Simulation summary

transition-state theory on rev-vdW-DF2//r2SCAN+rVV10 (no better than guessing on published processes) gives the initial uptake of HfCl4 after the inhibitor thiophene (100 Pa; a layer with a one-molecule gap in each cell wherever it stays) on W(110) (clean) vs. a-SiO2 (4.1 OH nm⁻²) (precursor pressure of 10 Pa) (remark: this method missed its lab check on sticking probabilities; first steps on ideal surfaces, not a film's selectivity; one patch of a glass that a learned potential made; the limits are for a further step that takes 1 s or no time; the slab has a lower form; this approach missed its lab check on selectivity; uptake on W(110) may be too high) a lower limit of log10 of the uptake-rate ratio W(110)/SiO2 at 350 °C of -2.5 and an upper limit of the log10 uptake-rate ratio W(110)/SiO2 at 350 °C of 1.0.
HSE06 (partly with r2SCAN force constants) + T-matrix and Boltzmann transport predicts that an iron dopant on a germanium site (Fe_Ge) in zinc-blende Ge0.5Si0.5 (#216) (ordered structure, neutral charge state, defect concentration 1×10²⁰ cm⁻³) (remark: the same calculation in r2SCAN missed its lab check; from a small supercell, whose images affect the defect strongly; the real, disordered material conducts heat much less well) has a lattice thermal conductivity at 300 K with a boundary scattering length of 20 nm of 9.23 W m-1 K-1, a lattice thermal conductivity at 300 K with a boundary scattering length of 100 nm of 22.2 W m-1 K-1 and a lattice thermal conductivity at 300 K with a boundary scattering length of 1000 nm of 46.6 W m-1 K-1.
DFT-r2SCAN gives the hydrogen interstitial (H_i) in gallium nitride (GaN) (q = +1) (remark: such values missed their lab check, which had only other elements) a ΔEB(Ga 2p) w.r.t. perfect bulk (initial-state approx., 1 atom, 1.9 Å from defect center) of 1.31 eV, an initial-state Ga 2p core-level binding-energy shift relative to the perfect crystal, averaged over 3 atoms 2.4 Å from the defect center of 0.42 eV, a ΔEB(Ga 2p) w.r.t. perfect bulk (initial-state approx., 1 atom, 3.4 Å from defect center) of 0.37 eV and an initial-state Ga 2p core-level binding-energy shift relative to the perfect crystal, averaged over 2 atoms 4.3 Å from the defect center of 0.55 eV.
DFT-HSE06 predicts that an arsenic dopant on an oxygen site (As_O) in m-hafnium oxide (O site, CN = 4 (Hf), d_avg = 2.20 Å, M = 0 μB (q = +5), 1 μB (q = +4), metastable at q = +5) (remark: it has rearranged away from the named sites; one charge is never the lowest (negative U); an unsure charge correction) has a generalized coordinate change ΔQ, charge states +5/+4 of 7.46 amu^½ Å and a max. atomic displacement, +5/+4 of 0.59 Å.
transition-state theory on r2SCAN+rVV10 gives the reaction [C4H9O3P]H* + Hf(OtBu)4 → [C4H9O3P]Hf(OtBu)3* + tBuOH (Hf(OtBu)4 = tetrakis(tert-butoxo)hafnium) at a full inhibitor layer of butylphosphonic acid (bound by BuPO3H2 → PC4H10O3* + ½ H2; 5.4 per nm²), less one molecule per cell, on clean copper (111) surface (at a gas pressure of 10 Pa, in a 1.48 nm² simulation cell) (remark: not checked against measurements; a chelated product may be lower; a higher saddle may lie on the way; a product has no bond to the surface, and might desorb; an unconfirmed saddle; the reference layer relaxed to a lower form; the separated products may be too high; with estimated vibrations) a log10 of the site-normalised net rate (s⁻¹) at 150 °C, parallel reactions not considered of -30.2, a log10 of the site-normalised net rate (s⁻¹) at 250 °C, parallel reactions not considered of -25.3 and a log10 of the site-normalised net rate (s⁻¹) at 350 °C, parallel reactions not considered of -21.9.
r2SCAN-D4/SMD//B3LYP-D4 gives Ge–O bond cleavage in GeF3-OSiH3 (a cluster model of SiGe oxide) by HF in aqueous solution (associative pathway, 3 additional explicit waters, etchant concentration 1 mol/L) (remark: this method missed its lab check; no saddle was found, so a constrained structure stands in for it; in ωB97M-V/SMD it lies below a neighboring minimum, so is no barrier from that side) a Gibbs energy of activation Δ‡G for TS1 measured from the isolated reactants (formation of the Ge-O bond, 25 °C) of 29.2 kJ/mol.
rev-vdW-DF2 on r2SCAN+rVV10 geometries gives the reaction P=O + NH3 → P(NH2)-OH of one molecule with one P=O bond in BPSG with an atomic ratio B:P:Si = 3:2:14 (modeled as Si28B6P4O75) (attack on P at one representative 1.45 Å double bond whose O is attached to 1 P, with P–O distances of 1.45, 1.56, 1.56 and 1.58 Å around the attacked atom) (remark: the same calculation in r2SCAN+rVV10 missed its lab check on reaction energies; the glass is a bond-switching model) an overall reaction energy from the free gas molecule and guest-free glass to the product (negative if downhill) of 0.77 eV.
DFT-r2SCAN gives missing O atom with H added, near the boundary of amorphous HfO2 on amorphous InGaZnO4 (d_int = 2.4 Å (in a-InGaZnO4, from interface #1)) (remark: one site in one model; one charge is only metastable; the glass itself may hold the carrier; the passivant doesn't stay bonded at the defect; includes a wider rearrangement of the stack; its depth differs with its charge; the same calculation in HSE06 missed its lab check) a (+3/+1) charge transition level above the VBM of amorphous InGaZnO4 of 2.36 eV.
r2SCAN+rVV10 predicts that the reaction ZnEt2 → ZnEt* + Et* (dissociative adsorption) on bare β-Si3N4(0001) (simulation cell of area 1.50 nm²) (remark: charges from the smooth valence density) has a total Bader charge of the atoms that came from the gas (with the products adsorbed) of -0.06 e.
DFT-r2SCAN gives an In atom (bonded to 5 O; 3.52 Å from the defect) at an O vacancy (charge +2; the missing O was bonded to 2 In and 2 Zn; nearest metals Zn at 2.5 Å, Zn at 2.5 Å, In at 2.5 Å, In at 3.0 Å and Zn at 3.1 Å) in amorphous indium gallium zinc oxide with an atomic ratio of In:Ga:Zn = 2:1:3 (remark: not checked against measurements; a learned potential made the glass; without the cell's charged background, about 0.2 eV higher per unit of positive charge; with the core hole its sign may differ) an In 1s BE shift (initial state only) vs. mean In BE of the defect-free film of 0.32 eV and a defect-induced initial-state shift in the In 1s binding energy of the same atom of 0.25 eV.
r2SCAN+rVV10 predicts that a shorted FeCAP made of (001)-oriented Pca21 ZrO2 and (0001)-oriented, nitrogen-terminated WN electrodes (8 cation layers thick, NiAs-type WN strained to match the film, single domain with abrupt interfaces, polarization relative to cubic fluorite, layers numbered along the polarization direction) (remark: not checked against measurements; the electrode is strained by up to 6.8%; an electrode reconstructed) has a layer-projected DOS at the Fermi energy, cation layer 1 of 0.0044 per eV per cation, a layer-projected DOS at the Fermi energy, cation layer 2 of 0.00017 per eV per cation, a layer-projected DOS at the Fermi energy, cation layer 3 of 1.1e-05 per eV per cation, a layer-projected DOS at the Fermi energy, cation layer 4 of 1.4e-06 per eV per cation, a layer-projected DOS at the Fermi energy, cation layer 5 of 9.5e-06 per eV per cation and a layer-projected DOS at the Fermi energy, cation layer 6 of 0.00013 per eV per cation.
DFT-r2SCAN gives the (0001) hcp Ti/(110) bcc Mo heterojunction (the lowest in energy of 3 small samples, listed from the bottom up, matched at 14:15 surface cells, strained by up to 0.7%, close-packed rows parallel, with about 25% of the atoms exchanged at random between the two interfacial planes) (remark: this method missed its lab check; the mixing is imposed, and needn't be stable) a work of adhesion of molybdenum on titanium, including the energy of demixing of 5.14 J m-2.
binary-encounter-Bethe (BEB) theory on Hartree-Fock orbitals with an ωB97M-V threshold predicts that gaseous WOF4 (name: tetrafluorooxotungsten) (remark: not checked against measurements; Hartree-Fock's electronic state may differ from DFT's) has a total electron-impact ionization cross section at 15 eV of 0.0662 Å², a total electron-impact ionization cross section at 20 eV of 0.644 Å², a total electron-impact ionization cross section at 30 eV of 3.09 Å², a total electron-impact ionization cross section at 50 eV of 5.95 Å², a total electron-impact ionization cross section at 70 eV of 7.28 Å² and a total electron-impact ionization cross section at 100 eV of 8.01 Å².
transition-state theory with Eckart tunneling on CCSD(T)//ωB97X-D3(BJ) predicts that the protolytic elimination of HI from SiH2I2 + N2H4 to form SiH2INHNH2 in the gas phase (remark: the same calculation in ωB97M-V missed its lab check on rates; its basis overbinds saddles with such heavy atoms, so the barrier is probably too low) has a log10(k∞/cm³ molecule⁻¹ s⁻¹) at 100 °C of -15.9, a log10(k∞/cm³ molecule⁻¹ s⁻¹) at 200 °C of -15.6, a log10(k∞/cm³ molecule⁻¹ s⁻¹) at 300 °C of -15.4 and a log10(k∞/cm³ molecule⁻¹ s⁻¹) at 400 °C of -15.2.
optB88-vdW//rev-vdW-DF2 gives the reaction CCN* → CN* + C* on Ru(10-15) (remark: the same calculation in rev-vdW-DF2 missed its lab check) an ETS − EIS, with the adsorbed reactant as initial state of 1.08 eV.
RPBE//rev-vdW-DF2 predicts that NH3(a) → NH2(a) + H(a) on the Rh(111) facet has an ETS − EIS, with the adsorbed reactant as initial state of 1.52 eV and a TS energy vs. gas-phase reactant of 0.93 eV.
PBEsol (partly with r2SCAN force constants) + T-matrix and Boltzmann transport predicts that a molybdenum dopant on a boron site (Mo_B) in cubic boron arsenide (net charge -1 per defect, number density 1 x 10^20/cm^3, scattering by free charge carriers excluded) (remark: the same calculation in r2SCAN missed its lab check on dopants that give free carriers; from a small supercell, whose images affect the defect strongly) has an average rate of phonon scattering by defects at 1.5 THz of 1.1 ns⁻¹, an average rate of phonon scattering by defects at 2 THz of 5.7 ns⁻¹, an average rate of phonon scattering by defects at 3 THz of 230 ns⁻¹, an average rate of phonon scattering by defects at 4 THz of 110 ns⁻¹, an average rate of phonon scattering by defects at 6 THz of 70 ns⁻¹ and an average rate of phonon scattering by defects at 8 THz of 39 ns⁻¹.
scalar-relativistic PBE0 gives a free pair of neutral strontium and lanthanum atoms (collision: head-on, energy: CM frame, electronic state: lowest found) (remark: not checked against measurements) a minimum internuclear distance at a collision energy of 1000 eV of 0.702 Å and a minimum internuclear distance at a collision energy of 3000 eV of 0.4995 Å.
ωB97X-D3(BJ) gives gaseous Ir(MeCp)2⁻ (singlet, anion of: bis(methylcyclopentadienyl)iridium) a length of the shortest bond between central Ir and ligand C of 1.996 Å, a center-to-ligand d_max(Ir–C) of 2.989 Å and a MeCp-Ir-MeCp angle of 165 degrees.
r2SCAN+rVV10 predicts that P substituting for Co at the coincidence interface of Si-terminated CoSi2(111) with two sheets of graphene (substituting for Co 2.4 Å from the interface plane, one solute atom per 1.10 nm², matched at 3:7 surface cells, rotated by 10.9°, graphene strained by 0.1% and 0.1%) (remark: not checked against measurements; an idealized interface, with no sites tried inside the graphene) has an energy of the segregated solute minus that of the solute on a substitutional site in bulk CoSi2 of -1.39 eV.
transition-state theory on r2SCAN+rVV10 gives one NH3 molecule in organosilicate glass (SiCOH) with one methyl group to three Si (modelled as Si30C10O55H30) (at one cell's bottleneck, centred 1.92 Å from the nearest atom of the undisturbed glass, closest contact N to H 2.20 Å) (remark: not checked against measurements; the glass is a bond-switching model; may hold only below about 10^5 Pa; uncertain by an order of magnitude or more; a real film may be far more permeable) a log10 P at 25 °C for that cell (dilute-gas permeability P in mol/(m·s·Pa)) of -14.2.
r2SCAN+rVV10//rev-vdW-DF2 gives CH2CHC(O)CHCCC(a) → CH2CC(O)CHCCC(a) + H(a) on the Ir(211) facet (remark: the same calculation in rev-vdW-DF2 missed its lab check; the barrier may be far too high, as the path may not begin at the reactant's lowest pose) an ETS − EIS, with the adsorbed reactant as initial state of 0.87 eV.
ωB97M-V//ωB97X-D3(BJ) predicts that gaseous OsO3F (name: fluorotrioxoosmium) (remark: not checked against measurements; unsure, as CCSD(T) disagrees) has an ionization energy without geometry relaxation of 10.40 eV, an adiabatic ionization potential of 9.74 eV and an EA_v of 2.53 eV.
r2SCAN+rVV10 gives the tetragonal (P42/nmc) phase of HfO2 doped with Y on 6.25% of cation sites, with 1.56% of the O sites vacant for charge compensation (lattice-matched to the polar phase's (111) plane under 0% biaxial strain, own minimum-energy orientation, cation disorder from a single Hf30Y2O63 SQS) (remark: the tetragonal cell is distorted, and is tetragonal only on average) a cell volume normalized per cation site of 33.23 Å³ and a σ∥ (mean in-plane stress, tensile positive) of -0.6 GPa.
PBEsol + dilute-defect thermodynamics gives a rhodium vacancy (V_Rh) in orthorhombic rhodium silicide (RhSi) (#62) (remark: the same calculation in r2SCAN missed its lab check on diffusion in compounds) an E_f^eff (300 °C, stoichiometric) of 2.22 eV, an effective formation energy at 300 °C with 0.2 at.% excess Rh of 3.73 eV and an effective formation energy at 300 °C with 0.2 at.% excess Si of 0.72 eV.
LAK on r2SCAN geometries predicts that an O atom (bonded to 2 In and 1 Ga; 3.24 Å from the defect) at an O vacancy holding two H (charge 0; as two H on metals; the missing O was bonded to 1 In and 2 Ga; nearest metals Ga at 1.8 Å, In at 2.1 Å, Ga at 2.5 Å, Zn at 3.3 Å and Ga at 3.4 Å) in amorphous indium gallium zinc oxide with an atomic ratio of In:Ga:Zn = 2:3:1 (remark: such values missed their lab check; a learned potential made the glass) has a ¹⁷O quadrupole coupling constant (C_Q) of 4.87 MHz.
LAK on r2SCAN geometries gives a Zn atom (bonded to 4 O; 2.69 Å from the defect) at an O vacancy holding one H (charge -1; as H on metal; the missing O was bonded to 2 In and 1 Ga; nearest metals Ga at 1.8 Å, In at 2.2 Å, Zn at 2.7 Å, Ga at 3.0 Å and In at 3.2 Å) in InGaZnO4 in a low-density amorphous state at 4.75 g/cm³ (remark: such values missed their lab check; a learned potential made the glass; it may ionize in a larger cell; metals trap two of the electrons, and in HSE06 such forms are almost never as stable as charge +1) a QCC C_Q for Zn-67 of -18.1 MHz.
HISS predicts that a stack of Al2O3 on cation-terminated In0.5Ga0.5As(001) (interface 1, the upper cation-terminated (001) face of In0.5Ga0.5As against Al2O3) (remark: one small model of the interface; the alloy is an ordered stand-in; the same calculation in HSE06 missed its lab check) has a valence band offset, E_VBM(In0.5Ga0.5As) − E_VBM(a-Al2O3) of 2.87 eV and an electron barrier height from the In0.5Ga0.5As CBM to the amorphous Al2O3 CBM of 2.80 eV.
transition-state theory on ωB97M(2)//ωB97M-V predicts that the gas-phase reaction BH2(nPr) → BH3 + propene (remark: not checked against measurements; the saddle lies below the separated products) has a log10 k∞ (s⁻¹) at 200 °C of 3.0, a log10 k∞ (s⁻¹) at 300 °C of 4.9 and a log10 k∞ (s⁻¹) at 400 °C of 6.1.
r2SCAN-D4/SMD//B3LYP-D4 gives wet-chemical Si-H bond oxidation by aqueous H2O2 in a Si(GeH3)2(SiH3)-H cluster representing SiGe (stepwise oxidative pathway, 1 M etchant, 3 added explicit waters) (remark: this method missed its lab check) an overall free-energy barrier ΔG‡ (25 °C, largest climb from the reactants or any earlier minimum) of 99.8 kJ/mol and a log10 of the reaction rate per bond in 1/s from the Eyring equation at 25 °C with 1 M etchant of -4.7.
r2SCAN+rVV10 gives wurtzite GaN doped with 58.3% Sc on the cation sites (fully relaxed, one Sc28Ga20N48 SQS, uniform switching through the layered hexagonal (P6_3/mmc) structure) a ½ΔP on switching, c-axis component of 74.6 μC/cm2, an average anion displacement during polarization switching, measured against the cations of 0.725 Å and a mean effective charge of an anion over its switching displacement of -3.26 e.
ωB97M-V//ωB97X-D3(BJ) gives the gas-phase dissociation AuMe(CO)⁻ → Au(CO)⁻ + CH3 (remark: not checked against measurements) a ΔE_diss(0 K) of 2.09 eV.